According to optPBE-vdW, YNbO4 [C2/m] has a total-energy difference E − E_I41/a of 105.2 meV per atom.